Q: What does TASK give for N replacing O near the interface of an amorphous HfO2 layer on amorphous InGaZn4O7 (1.7 Å into the amorphous HfO2 from interface 2, at a site bonded to 3 Hf) (remark: one site in one model; a metastable level in HSE06; includes a wider rearrangement of the stack; not converged with the cell's size; its depth differs with its charge; the same calculation in HSE06 missed its lab check)?
A: The E(+3/+2) − EV, with EV of amorphous InGaZn4O7 is 0.80 eV and the E(+2/+1) − EV, with EV of amorphous InGaZn4O7 is 1.09 eV.

Q: What does DFT (r2SCAN) give for interstitial O near the a-Al2O3/a-InGaZn4O7 interface (6.4 Å into the amorphous InGaZn4O7 from interface 2, bonded to 3 In at charge 0, bonded to 3 In at charge -2) (remark: one site in one model; a metastable level in HSE06; the glass itself may hold the carrier; includes a wider rearrangement of the stack; not converged with the cell's size; its depth differs with its charge; the same calculation in HSE06 missed its lab check)?
A: The E(-1/-2) − EV, with EV of amorphous InGaZn4O7 is 0.76 eV.